Calculated properties

SevenNet-0+D3(BJ) (machine-learned potential) gives a (001) slab of ordered Zr0.5Ti0.5O2 in P2/c (10.2-Å-thick slab) a surface energy per unit area of 1.2 J/m².
GGA-PBEsol predicts that K2PdBr4 in P4/mmm (remark: doubtful) has a one-third of the trace of the high-frequency dielectric tensor of 3.195 and a n∞ (orientational average) of 1.787.
GGA-PBEsol gives Mg2Cd2CaZnO6 in Cm a Debye temperature ΘD from the average sound velocity of 337.2 K.
PBE+D3(BJ) predicts that Bi4Sb2Se3Te6 in Cm (remark: doubtful: the gap is so narrow that the bands may be crossed or inverted) has a calculated E_gap of 0.1 eV.
r²SCAN gives N substituting for O (site 3 of 4) in WMoO6 in Cmm2 (4.17% N) a total spin moment per cell of 1 μB and a largest single-site spin moment (m_max) of 0.517 μB.
PBE0@PBE predicts that Cs3AlF6 in Fm-3m has a calculated largest spacing between adjacent energy levels near the Fermi level of 9.168 eV and a calculated energy gap between occupied and unoccupied states of 9.168 eV.
r²SCAN+D3(BJ) predicts that a two-dimensional crystal of ordered W0.5Mo0.5Te2 in Cm (2-layer-thick film) has a mean nearest-neighbour distance of 2.721 Å, a geometric thickness (center to center of the outermost atoms) of 10.71 Å and a mean interlayer d-spacing of 7.109 Å.
RPBE gives a (110) slab of PbSnTe2 in P4/mmm (16.2-Å-thick slab) a calculated E_gap of 0.4 eV.
PET-MAD-S 1.6 (machine-learned potential) gives ordered Al0.75Ga0.25N in P-43m a mixing energy relative to GaN and AlN in the F-43m structure of -2.558 meV/atom.
GGA-PBE gives ordered Hf0.5Ti0.5O2 in P2/c a mean Ti–neighbor distance (6 nearest neighbors) of 1.987 Å.
PBE0@PBE gives Hg2P3Cl in C2/c a calculated E_gap of 2.3 eV.
HSE06@PBE predicts that a (100) slab of HfSnO4 in Cmmm (13.7-Å-thick slab) has a calculated Eg^dir of 3.086 eV.
AM05 gives ordered GaAs0.5Sb0.5 in Cm a mean density of states in a window of roughly ±0.4 eV centred on EF of 0.043 states/eV per atom.
HSEsol gives a two-dimensional crystal of HfZrN2I2 in R3m (3-layer-thick film) a calculated E_gap of 1.4 eV.
GGA-PBEsol predicts that the (11-20) surface of Cd2ZnTe3 in P3m1 (6.7 Å film) has a VBM depth below vacuum of 5.3 eV.
MACE-MPA-0 (machine-learned potential) predicts that HfZrSnGeO8 in Pmmm has an E_f of -2.6 eV per atom.
DFT-LDA gives a (11-20) slab of β-molybdenum diboride in R-3m (6.0-Å-thick slab) a vacuum work function of 5.2 eV.
GGA-PBE predicts that a (11-20) slab of PbSnSSe in R3m (12.8-Å-thick slab) has an E_vac − E_CBM of 3.6 eV.
GGA-PBEsol predicts that a (11-20) slab of CuInO2 (copper indium oxide) in P3m1 (7.0-Å-thick slab) has an E_vac − E_CBM of 4.7 eV.
GGA-PBE gives InGa2Al3P6 in P1 a calculated E_gap of 1.5 eV.
GGA-PBE predicts that the (10-10) surface of NiFe in R-3m (3.6 Å film) has a magnetic moment of 1.8 μB/atom.
PW91 gives a (100) slab of HfO2 (hafnium oxide) in P42/nmc (9.0-Å-thick slab) a calculated E_gap of 3.2 eV. In the lab, HfO2 (phase not stated) shows a band gap of 5.6 eV (approximate, gate dielectric).
HSEsol predicts that a two-dimensional crystal of BiSbSeTe2 in R3m (3-layer-thick film) (remark: doubtful) has an E_vac − E_CBM of 4.5 eV.
HSE06@PBE predicts that a (110) slab of Cs2SnBr2I4 in Imm2 (13.7-Å-thick slab) has an E_vac − E_CBM of 5.0 eV.